Within r²SCAN+rVV10, MnSc₂HfSe₆ (P3̄1m, trigonal) is found to have a calculated density of 5.60 g/cm3, an energy relative to the most stable decomposition products of 18 meV/atom and a crystal binding energy relative to isolated atoms of 5.10 eV per atom.

Al2ZrO5 (Pbam) was studied in r²SCAN, where its calculated density equals 3.67 g/cm3, its energy relative to the most stable decomposition products equals 141 meV/atom and its crystal binding energy relative to isolated atoms equals 6.71 eV per atom.

ZrWO₅ (P4/nmm, tetragonal) was studied in r²SCAN+rVV10, where its calculated density equals 6.00 g/cm3, its energy relative to the most stable decomposition products equals 165 meV/atom and its crystal binding energy relative to isolated atoms equals 6.89 eV per atom.

Within r²SCAN+rVV10, IrPtSnSiSb (P2₁, monoclinic) (NM calculation) is found to have a calculated density of 11.34 g/cm3, a crystal binding energy relative to isolated atoms of 5.49 eV per atom and a N(E_F) of 0.32 per eV per atom.